bond scission of adsorbed CH2C(C)O that gives CHC(C)O* and H* on molybdenum (110) / optB88-vdW//rev-vdW-DF2 (remark: not checked against measurements) / reaction energy for separately adsorbed reactants and products 0.20 eV